Simulation summary

- In₇P₄As₃ (space group Cm), neutral arsenic on the indium site (site 4 of 7), supercell size: 42 atoms, reference: pure elements: r²SCAN+D4 (remark: doubtful: it includes the strain energy of another functional's geometry) E_form 2.09 eV
- Mg₃Ga₂GeO₈ (space group Cm), neutral vacancy on the oxygen sublattice (site 1 of 8), supercell size: 28 atoms, reference: pure elements: MACE-MPA-0+D3(BJ) (machine-learned potential) E_form 4.79 eV
- ordered In₀.₂₅Ga₀.₇₅P₀.₇₅Sb₀.₂₅ (space group Pm), neutral vacancy on the gallium sublattice (next to 4 P), supercell size: 32 atoms, reference: pure elements: HSE06 hybrid DFT (remark: doubtful: it includes the strain energy of another functional's geometry) E_form 4.60 eV
- Zr6FeBi2 (space group P31m), neutral Zr-on-Bi antisite, 27-atom cell, from the pure elements: BEEF-vdW (remark: doubtful: it includes the strain energy of another functional's geometry) E_form 1.66 eV
- ZrTi₄NbN₆ (space group P3m1), neutral vacancy on the nitrogen sublattice (site 4 of 6), supercell size: 48 atoms, reference: pure elements: HSE06 hybrid DFT (remark: doubtful: it includes the strain energy of another functional's geometry) E_form 2.47 eV
- FeNiSb6 (space group C2/m), neutral Sb vacancy (site 4 of 4), 32-atom cell, from the pure elements: PET-OMAD-S (machine-learned potential) E_form 2.44 eV
- Ta₄NbMo₃ (space group Pmmm), neutral niobium on the tantalum site (next to 6 Mo, 2 Nb and 6 Ta), supercell size: 32 atoms, reference: pure elements: DFT (PBEsol) E_form 0.08 eV
- La₃AgAl₃Ge₂ (space group P31m), neutral vacancy on the germanium sublattice, supercell size: 27 atoms, reference: pure elements: HSE06 hybrid DFT (remark: doubtful: it includes the strain energy of another functional's geometry) E_form 1.93 eV
- Ga3Al3As4Sb2 (space group P3m1), neutral As-on-Sb antisite (next to 3 Al and 1 Ga), 48-atom cell, from the pure elements: HSE06 hybrid DFT (remark: doubtful: it includes the strain energy of another functional's geometry) E_form -0.86 eV
- Ni₅GeSi (space group P4/mmm), neutral vacancy on the germanium sublattice, supercell size: 28 atoms, reference: pure elements: HSE06 hybrid DFT (remark: doubtful: it includes the strain energy of another functional's geometry) E_form 4.22 eV
- Ca₃PtZn₈ (space group R-3m), neutral vacancy on the calcium sublattice (20-fold site), supercell size: 48 atoms, reference: pure elements: r2SCAN meta-GGA E_form 2.26 eV
- ordered PtS₀.₈Se₁.₂ (space group P3m1), neutral selenium on the platinum site (site 2 of 5), supercell size: 60 atoms, reference: pure elements: rVV10 E_form 1.66 eV
- Ga₅AlNP₅ (space group Pm), neutral phosphorus on the gallium site (site 4 of 5), supercell size: 24 atoms, reference: pure elements: r2SCAN meta-GGA E_form 2.76 eV
- HfZrSnN (space group P-6m2), neutral vacancy on the hafnium sublattice, supercell size: 32 atoms, reference: pure elements: r²SCAN+SOC (remark: doubtful: it includes the strain energy of another functional's geometry) E_form 1.57 eV
- HfPo (space group P63/mmc), neutral Po vacancy, 36-atom cell, Hf-rich: r²SCAN+D3(BJ) (remark: doubtful: it includes the strain energy of another functional's geometry) E_form 0.83 eV
- CaMg₂Al₂N₄ (space group Cm), neutral calcium on the magnesium site (4-fold site), supercell size: 27 atoms, reference: pure elements: HSE06 hybrid DFT (remark: doubtful: it includes the strain energy of another functional's geometry) E_form 0.94 eV